Calculated properties

Crystal & Space group & Functional & Enthalpy of formation [eV/atom] \\
\hline
ordered SrMg0.5Hg1.5 & #8 & DFT (r2SCAN) & -0.47 \\